Within DFT-PBE, Co2AlNi [P-6m2] is found to have a total magnetic moment per atom of 0.9 μB per atom. Within DFT (r2SCAN), K2TaBiO6 [P4/mmm] (lattice fixed to that of K2TaNbO6) is found to have an average nearest-neighbor distance of 2.141 Å and an average distance from the Bi site to its 6 nearest neighbors of 2.018 Å. Within DFT-PBEsol, Ta2Nb2Mo2C3 [C2/m] ((001) in-plane biaxial strain of -3%) is found to have a lattice constant a of 10.72 Å, a cell length b of 2.989 Å, a c lattice constant of 7.282 Å, a mass per unit volume of 11.32 g cm⁻³, an average nearest-neighbor distance of 2.106 Å and a shortest bond length from Mo to its first coordination sphere of 2.100 Å. Ta3SiC4 [P-43m] was studied in PET-OMat-S (machine-learned potential), where its longitudinal sound speed in the polycrystalline material equals 5.318 km/s, its speed of sound (shear waves, polycrystal) equals 2.403 km/s and its Debye temperature from elastic constants equals 340.4 K.